Calculated properties

BN in Fmm2 | evGW0@r2SCAN | calculated band gap Eg: 5.21 eV [measured: BN (phase not stated): band gap 6.4 eV (300 K, indirect)]
PdCuIn4 in P4/mmm | GGA-PBEsol | bulk modulus B: 81 GPa
Mo₃Mn₃Ir₃SiGe₂ in Imm2 | r²SCAN (remark: doubtful) | calculated band gap Eg: 0.00 eV
Al₂B₃N₅ in R3m, ε_biax = -1.5% in the (0001) plane | r²SCAN | lattice parameter a: 2.746 Å | c lattice constant: 34.34 Å | mass per unit volume: 3.475 g/cm3 | average nearest-neighbor distance: 1.615 Å | shortest B–X distance (X in the first shell): 1.520 Å | largest B–ligand distance in the first coordination shell: 1.673 Å